DFT results

bare tungsten(110), reaction Hf(OtBu)4 → C16H35HfO4* + H* (by C-H scission; Hf(OtBu)4 = tetrakis(tert-butoxo)hafnium) at a full inhibitor layer of trimethoxy(propyl)silane (bound by Si(nPr)(OMe)3 → SiC5H13O2* + CH2O* + ½ H2; 2.0 per nm²), less one molecule per cell,, 1.48 nm² periodic slab model | r²SCAN+rVV10 (remark: the reference layer relaxed to a lower form) | Bader charge of the reacting W atom at the transition state 0.25 e | Bader charge of the reacting C atom at the transition state -0.24 e | Bader charge of the reacting H atom at the transition state -0.15 e